Computed values

amorphous form of InGaZnO4, O atom (bonded to 1 In, 1 Ga and 2 Zn; 2.68 Å from the defect) at an O vacancy holding one H (charge -1; as H on metal; the missing O was bonded to 1 In and 2 Zn; nearest metals Zn at 1.9 Å, In at 2.2 Å, Zn at 2.4 Å, Ga at 3.0 Å and Zn at 3.5 Å) by HSE06 on r2SCAN geometries (remark: such values missed their lab check; a learned potential made the glass; metals trap two of the electrons, and in HSE06 such forms are almost never as stable as charge +1) -> quadrupole coupling C_Q of ¹⁷O -3.12 MHz